Task: estimate the PBEsol result for the (10$\bar{1}$0) surface of Nb$_2$Mn$_3$Al in P6$_3$/mmc (d$_{slab}$ = 4.2 Å).
Answer: E$_{surf}$ 3.19 J/m^2

Task: estimate the EAM (force field) result for the (10$\bar{1}$1) surface of Ta$_6$Al$_7$ in R$\bar{3}$m (d$_{slab}$ = 8.7 Å).
Answer: E$_{surf}$ 1.50 J/m^2

Q: What does N12 give for the (11$\bar{2}$0) surface of Co$_3$Cu$_2$Al$_2$ in R3m (d$_{slab}$ = 6.5 Å) (remark: doubtful: it includes the strain energy of another functional's geometry)?
A: The E$_{surf}$ is 1.78 J/m^2.

Q: What does PET-OMat-S (machine-learned potential) give for the (10$\bar{1}$0) surface of MnNi$_3$Ga$_2$ in P$\bar{3}$m1 (d$_{slab}$ = 10.5 Å)?
A: The E$_{surf}$ is 1.67 J/m^2.

Task: estimate the PBEsol result for the (110) surface of ZrV2Ru3 in P4/mmm (6.3 Å film).
Answer: E$_{surf}$ 2.63 J/m^2

Q: What does PET-MAD-S 1.6 (machine-learned potential) give for the (11-20) surface of NaInSe2 in R-3m (4.0 Å film)?
A: The E$_{surf}$ is 0.27 J/m^2.

Task: estimate the r2SCAN+rVV10 result for the (101) surface of WNi$_4$ in I4/m (d$_{slab}$ = 9.0 Å).
Answer: E$_{surf}$ 3.49 J/m^2

Q: What does PET-OMat-S (machine-learned potential) give for the (110) surface of MnPdGa2 in P4/mmm (3.9 Å film)?
A: The E$_{surf}$ is 1.05 J/m^2.

Task: estimate the r²SCAN result for the (001) surface of Ni3GeSi2 in P21/m (7.9 Å film).
Answer: E$_{surf}$ 1.83 J/m^2

Task: estimate the PBEsol result for the (101) surface of Ti6C2N in P42/mnm (8.7 Å film).
Answer: E$_{surf}$ 3.10 J/m^2

Q: What does LDA give for the (111) surface of Fe in Fm$\bar{3}$m (d$_{slab}$ = 7.9 Å) (remark: doubtful: it includes the strain energy of another functional's geometry)?
A: The E$_{surf}$ is 3.54 J/m^2.
As measured, Fe (Im-3m) has a mean surface energy of 1.95 J/m² (in ultra high vacuum or helium).

Q: What does PBEsol give for the (100) surface of MoFePtNi in I$\bar{4}$m2 (d$_{slab}$ = 7.2 Å)?
A: The E$_{surf}$ is 2.81 J/m^2.

Task: estimate the PBEsol result for the (100) surface of NbRu$_3$ in I4/mmm (d$_{slab}$ = 7.7 Å).
Answer: E$_{surf}$ 3.05 J/m^2

Q: What does r2SCAN+SOC give for the (11$\bar{2}$0) surface of YCuSi in P$\bar{6}$m2 (d$_{slab}$ = 4.1 Å) (remark: doubtful: it includes the strain energy of another functional's geometry)?
A: The E$_{surf}$ is 1.63 J/m^2.

Task: estimate the r²SCAN result for the (100) surface of TaV$_4$Ga$_3$ in Immm (d$_{slab}$ = 8.5 Å).
Answer: E$_{surf}$ 2.19 J/m^2

Q: What does SevenNet-l3i5 (machine-learned potential) give for the (100) surface of LaPtGe$_3$ in I4mm (d$_{slab}$ = 6.7 Å)?
A: The E$_{surf}$ is 0.66 J/m^2.

Q: What does PBEsol give for the (110) surface of VWSn in I4/mmm (4.5 Å film)?
A: The E$_{surf}$ is 1.99 J/m^2.

Q: What does r2SCAN+SOC give for the (110) surface of Na4GaI5 in C2/m (8.6 Å film) (remark: doubtful: it includes the strain energy of another functional's geometry)?
A: The E$_{surf}$ is 0.23 J/m^2.

Q: What does r²SCAN give for the (010) surface of Pb$_3$SnS$_4$ in C2/m (d$_{slab}$ = 6.2 Å)?
A: The E$_{surf}$ is 0.56 J/m^2.

Task: estimate the r²SCAN result for the (10$\bar{1}$0) surface of SrMg$_2$Au$_4$Al in R$\bar{3}$m (d$_{slab}$ = 3.9 Å).
Answer: E$_{surf}$ 0.89 J/m^2

Q: What does LDA give for the (110) surface of LiTlSe2 in I-42d (10.5 Å film) (remark: doubtful: it includes the strain energy of another functional's geometry)?
A: The E$_{surf}$ is 0.48 J/m^2.

Task: estimate the HSE06 result for the (110) surface of WRuGe2 in Fm-3m (6.5 Å film) (remark: doubtful: it includes the strain energy of another functional's geometry).
Answer: E$_{surf}$ 1.21 J/m^2

Task: estimate the SevenNet-0 (machine-learned potential) result for the (101) surface of MgV$_2$Ir$_3$ in P4/mmm (d$_{slab}$ = 8.2 Å).
Answer: E$_{surf}$ 2.27 J/m^2

Task: estimate the LDA result for the (010) surface of Cr$_4$N in Fdd2 (d$_{slab}$ = 6.9 Å) (remark: doubtful: it includes the strain energy of another functional's geometry).
Answer: E$_{surf}$ 3.25 J/m^2